First-principles data

Q: What does r²SCAN+U give for lithium vanadium oxide (LiV2O5) in Cm, no. 8 (element: Li)?
A: The average binding energy of the Li atoms is 3.66 eV/atom, the V_avg for 100% Li extraction is 3.66 V, the volume change upon lithium uptake relative to the lithium-free structure is -2.4 %, the energy above competing phases after complete Li removal is 43 meV atom⁻¹ and the average voltage for complete lithium deintercalation is 3.66 V.